Calculated properties

Sc$_{3}$LaB in Pm$\bar{3}$m, No. 221 | LDA | mass per unit volume 4.434 g/cm3 | average nearest-neighbour interatomic distance 2.567 Å | cell parameter a 4.741 Å | mean bond length between the B site and its 6 nearest neighbours 2.371 Å
TiReS$_{2}$Te$_{2}$ in P$\bar{6}$m2, No. 187 | PBE+D3(BJ) | mass per unit volume 7.646 g/cm3 | average nearest-neighbour interatomic distance 2.575 Å | cell parameter a 3.369 Å | unit-cell parameter c 12.22 Å | mean bond length between the Ti site and its 6 nearest neighbours 2.445 Å
ZrGe in Fm$\bar{3}$m, No. 225 | PBEsol | mass per unit volume 6.875 g/cm3 | average nearest-neighbour interatomic distance 2.705 Å | cell parameter a 5.410 Å | mean bond length between the Zr site and its 6 nearest neighbours 2.705 Å
ordered NbS$_{1.5}$Te$_{0.5}$ in Imm2, No. 44 | PBE+D3(BJ) | mass per unit volume 5.502 g/cm3 | average nearest-neighbour interatomic distance 2.511 Å | cell parameter a 3.320 Å | lattice constant b 25.54 Å | unit-cell parameter c 5.832 Å | mean bond length between the Nb site and its 6 nearest neighbours 2.550 Å
AuNi$_{2}$ in Immm, No. 71 | PBEsol | mass per unit volume 13.79 g/cm3 | average nearest-neighbour interatomic distance 2.524 Å | cell parameter a 2.709 Å | lattice constant b 3.425 Å | unit-cell parameter c 8.162 Å | mean bond length between the Au site and its 12 nearest neighbours 2.639 Å
InB$_{2}$N$_{2}$P in P3m1, No. 156 | r2SCAN+D3(BJ) | mass per unit volume 5.337 g/cm3 | average nearest-neighbour interatomic distance 1.787 Å | cell parameter a 2.658 Å | unit-cell parameter c 9.938 Å | mean radius of the first coordination shell around the indium site 2.261 Å
WAg in Cmmm | PBEsol | mass per unit volume 15.16 g/cm3 | average nearest-neighbour interatomic distance 2.652 Å | cell parameter a 3.241 Å | lattice constant b 4.198 Å | unit-cell parameter c 4.697 Å | mean bond length between the W site and its 12 nearest neighbours 2.885 Å
antifluorite Ag2Te in Fm-3m | PBE | mass per unit volume 7.457 g/cm3 | average nearest-neighbour interatomic distance 2.917 Å | cell parameter a 6.737 Å | mean bond length between the Ag site and its 4 nearest neighbours 2.917 Å; vs measured: density 8 g/cm³ (β, cubic, X-ray), a = 6.585 Å (silver telluride II, cubic)
GaAl2N2As in Imm2 | PBE | mass per unit volume 4.450 g/cm3 | average nearest-neighbour interatomic distance 2.024 Å | cell parameter a 3.288 Å | lattice constant b 10.60 Å | unit-cell parameter c 4.852 Å | mean bond length between the N site and its 4 nearest neighbours 1.963 Å
CuCo2O4 in Fd-3m, +1.6% biaxial strain in the (001) plane | PBE | mass per unit volume 6.033 g/cm3 | average nearest-neighbour interatomic distance 1.923 Å | d$_{min}$(O–first shell) 1.914 Å | longest O–X distance (X = first-shell neighbor) 1.978 Å | ε$_{⊥}$ (normal to the (001) plane) -2.366 %
Te in C2/m, No. 12 | PBEsol | mass per unit volume 6.783 g/cm3 | average nearest-neighbour interatomic distance 3.099 Å | cell parameter a 7.525 Å | lattice constant b 4.349 Å | unit-cell parameter c 5.728 Å | β angle of the conventional unit cell 90.02 degrees; vs measured: Te (hexagonal-rhombohedral, metallic, P3121): density 6.24 g/cm³
SiSSe in P3m1, No. 156 | PBE+D3(BJ) | mass per unit volume 3.993 g/cm3 | average nearest-neighbour interatomic distance 2.371 Å | cell parameter a 3.371 Å | unit-cell parameter c 5.878 Å | mean bond length between the Si site and its 6 nearest neighbours 2.386 Å; vs measured: SiSSe (phase not stated): density 2.63 g/cm³ (orthorhombic, shock-synthesised)